| Formula | Space group | System | Method | Ionization potential [eV] | experiment |
|---|---|---|---|---|---|
| Li2GeO3 | Cmc2_1 | (100)-oriented surface, 4.8 Å slab | PBE+D3(BJ) | 5.85 | - |
| NaAuO2 | C2/m | (100) surface, 11.9 Å film | DFT-LDA | 5.88 | - |
| cubic SrF2 | Fm-3m | (111)-oriented surface, 9.9 Å slab | HSE06@PBE | 9.49 | SrF2 (Fm-3m): ionisation energy = 10.96 eV (printed as work function, Fermi energy plus half the gap) |
| Si5C | I-4m2 | (100)-oriented surface, H-passivated thin film, t = 7.1 Å | DFT (PBEsol) | 4.04 | - |
| YSc2In2N5 | Immm | (010)-oriented surface, 4.7 Å slab | DFT (PBE) | 3.99 | - |
| ordered Ga0.8Al0.2P0.8As0.2 | R3m | (11-20)-oriented surface, 7.8 Å slab | DFT (PBEsol) | 5.35 | - |
| Na3In2CoO6 | C2/m | (010) surface, 9.4 Å film | DFT (PBEsol) | 3.64 | - |
| γ-AlH3 | - | (010)-oriented surface, 7.4 Å slab | r2SCAN meta-GGA | 7.34 | - |